We ran DFT (r2SCAN) on ordered Sr0.5Ca0.5Si2 [No. 164] and found that its colour CIELAB (L*) is 72, its colour CIELAB (a*) is -3, its colour CIELAB (b*) is 5 and its colour CIELAB (C*) is 6. We ran DFT (r2SCAN) on Ti4ZnSbN2 [No. 187] and found that its plasma frequency is 3.33 eV, its rms Fermi velocity is 2.91 ×10⁵ m/s, its resistivity times mean free path is 15.3 ×10⁻¹⁶ Ω m², its lowest plasma frequency is 1.81 eV, its highest plasma frequency is 3.88 eV and its resistivity times mean free path along best axis is 11.4 ×10⁻¹⁶ Ω m².